[r2SCAN+U] Ca2W3O8 (Cm), (110) surface: surface energy γ = 1.20 J m-2
[r2SCAN+rVV10] LaCd2ZnP3 (#63): theoretical energy gap = 1.04 eV
[HSE] Zn4In2As3I5 (#35): assured N_v*K* for holes (HSE06) = 1.8, assured hole DOS mass m_dh calculated with the HSE06 hybrid functional = 1.04 m_0, N_v*K* (electrons, HSE06) = 1, minimum eigenvalue of the electron effective mass tensor at the HSE06 level = 0.18 m_0, maximum eigenvalue of the electron effective mass tensor at the HSE06 level = 0.22 m_0, smallest HSE06-calculated vertical energy difference between the electron band and the next band near the CB edge = 0.29 eV
[r2SCAN+rVV10] Ti3Ta (#225): calculated density = 7.80 g/cm3, energy above the lowest-energy combination of other phases = 109 meV per atom, E_coh = 5.63 eV per atom, Fermi-level density of states = 1.38 per eV per atom
[r²SCAN] Ge5Si3S16 (P1): optical dielectric constant calculated with r2SCAN = 4.87
[Boltzmann equation in PET-MAD, on a structure that the potential relaxed and DFT didn't] ZnGa2GeN4 (I-42m), temperature: 300: average lattice thermal conductivity at 300 K from the Boltzmann transport equation with a machine-learned potential = 89.77 W/m-K, largest principal value of the lattice thermal conductivity tensor at 300 K (machine learning interatomic potential, phonon BTE) = 89.85 W/m-K, lowest directional lattice thermal conductivity at 300 K from the Boltzmann transport equation with a machine-learning interatomic potential = 89.73 W/m-K, anisotropy factor κ_lat(max)/κ_lat(min) at T = 300 K from the BTE with MLIP force constants = 1.00, MLIP-BTE average κ_lat at 300 K with no isotope scattering = 100.25 W/m-K, avg. phonon linewidth/frequency (300 K, BTE, ML potential) = 0.40 %
[Boltzmann equation in r2SCAN+U] Cs3NiO3 (#2), temperature: 300 (remark: without scattering by spins): isotropically averaged lattice contribution to the thermal conductivity at 300 K (DFT+U, r2SCAN functional) = 0.66 W/m-K, r2SCAN+U BTE phonon thermal conductivity κ_ph in the direction of poorest heat conduction at 300 K = 0.58 W/m-K, κ_lat anisotropy ratio (max/min) at 300 K from BTE calculations using r2SCAN with a Hubbard U correction = 1.32
[r²SCAN] Li2Ti4O9 (P-3c1), (10-14) surface: surface energy γ = 0.99 J m-2